Computed values

Si_Hf-Nb_Hf in monoclinic hafnium(IV) oxide in P2_1/c, #14 (charge -1, C1 symmetry, atom: the defect's Si, with 5 O as neighbours) was studied in RPBE at r2SCAN's lattice, where its ωE (stiffest axis, all other atoms clamped) equals 502 cm^-1.

Within PBEsol at r2SCAN's lattice, N_C-Al_C in diamond (carbon) (charge -1, Cs symmetry, atom: the defect's N, with 2 C and 1 Al as neighbours) is found to have an ωE (stiffest axis, all other atoms clamped) of 1022 cm^-1.

Within DFT-r2SCAN, N_O-In_Zn in B4 zinc monoxide (charge 0, C3v symmetry, atom: the defect's N, with 3 Zn and 1 In as neighbours) is found to have an ωE (stiffest axis, all other atoms clamped) of 614 cm^-1, an Einstein wavenumber along the intermediate principal axis (all other atoms fixed) of 589 cm^-1 and a lowest vibrational wavenumber from the single-atom partial Hessian (all other atoms frozen) of 582 cm^-1.

Within DFT-r2SCAN, F_i-Na_Ca in cubic calcium difluoride (charge 0, Cs symmetry, atom: the defect's F, with 2 F, 1 Na and 1 Ca as neighbours) (remark: the structure may be metastable in r2SCAN; the structure changed as it relaxed) is found to have an ωE (stiffest axis, all other atoms clamped) of 456 cm^-1, an Einstein wavenumber along the intermediate principal axis (all other atoms fixed) of 405 cm^-1 and a lowest vibrational wavenumber from the single-atom partial Hessian (all other atoms frozen) of 223 cm^-1.

Within DFT-r2SCAN, Sc_Si-Cl_C in 4H-carborundum (4H polytype, charge -2, C1 symmetry, atom: the defect's Cl, with 3 Si and 1 Sc as neighbours) is found to have an ωE (stiffest axis, all other atoms clamped) of 367 cm^-1, an Einstein wavenumber along the intermediate principal axis (all other atoms fixed) of 307 cm^-1 and a lowest vibrational wavenumber from the single-atom partial Hessian (all other atoms frozen) of 235 cm^-1.

Within DFT-r2SCAN, Mg on Ti's site next to N on O's site in anatase TiO2 in I41/amd (charge 0, C1 symmetry, atom: the defect's N, with 1 O and 2 Ti as neighbours) is found to have an ωE (stiffest axis, all other atoms clamped) of 745 cm^-1, an Einstein wavenumber along the intermediate principal axis (all other atoms fixed) of 664 cm^-1 and a lowest vibrational wavenumber from the single-atom partial Hessian (all other atoms frozen) of 233 cm^-1.

C_O-Al_Zr in baddeleyite (zirconium(IV) oxide) (charge +2, at a 3-fold site of O, C1 symmetry, atom: the defect's Al, with 4 O and 1 C as neighbours) was studied in DFT-r2SCAN, where its ωE (stiffest axis, all other atoms clamped) equals 547 cm^-1, its Einstein wavenumber along the intermediate principal axis (all other atoms fixed) equals 439 cm^-1 and its lowest vibrational wavenumber from the single-atom partial Hessian (all other atoms frozen) equals 389 cm^-1.

Within DFT-r2SCAN, Si_Al-N_O in rhombohedral perovskite lanthanum aluminium oxide (charge 0, C1 symmetry, atom: the defect's N, with 1 Si, 1 Al and 4 La as neighbours) is found to have an ωE (stiffest axis, all other atoms clamped) of 784 cm^-1, an Einstein wavenumber along the intermediate principal axis (all other atoms fixed) of 458 cm^-1 and a lowest vibrational wavenumber from the single-atom partial Hessian (all other atoms frozen) of 442 cm^-1.